Simulation summary

compound; space group; functional; remark; result
K2PdTe2; Cmc21; HSE06; -; computed band gap 1.6 eV
tetragonal Au₂MgO₄; I4₁/amd; HSE06; -; computed band gap 3.0 eV
monoclinic NbTeSeBr₂; C2/m; r2SCAN+rVV10; -; net magnetic moment 0.0 μB/atom
hexagonal RhCsP; P6₃/mmc; r2SCAN+rVV10; -; net magnetic moment 0.0 μB/atom
TmNiBe2; R-3m; PBE; 4f moments left out; net magnetic moment 0.0 μB/atom
monoclinic VO₂H₂; C2/m; r2SCAN+rVV10; -; "largest atomic moment 2.21 μB; magnetisation 0.00 T; lead of parallel spins over the best other order -78 meV per magnetic atom"
hexagonal ReZnN₂; P6₃/mmc; r²SCAN; -; formation energy 0.1 eV/atom
monoclinic LuCs₃Cl₆; P2₁/c; HSE06; -; formation energy -2.3 eV/atom
triclinic K₂COS₂·2H₂O; P1; r²SCAN; -; "density 1.79 g/cm³; energy above competing phases 56 meV/atom; cohesive energy 3.82 eV/atom"
YHfCu2In; P42/mnm; r²SCAN; -; formation energy -0.3 eV/atom
orthorhombic SiH₃Cl (monochlorosilane); Cmc2₁; r2SCAN+rVV10; -; "density 1.42 g/cm³; energy above competing phases -7 meV/atom; cohesive energy 3.01 eV/atom"
orthorhombic RhSmGe; Pnma; PBE; -; volume 20 Å³/atom